We ran HISS on N on O's site in amorphous InGaZnO4 (at an O site originally bonded to Ga at 1.88 Å, Ga at 1.96 Å, Zn at 2.08 Å, In at 2.28 Å) (remark: a learned potential made the glass; not checked against measurements, and a related check on crystals missed; a single hole may be bound too weakly; one site in one model) and found that its transition level below conduction band (+1/0) is 0.73 eV, its transition level below conduction band (0/-1) is 1.50 eV, its transition level above valence band (+1/0) is 2.83 eV and its transition level above valence band (0/-1) is 2.06 eV.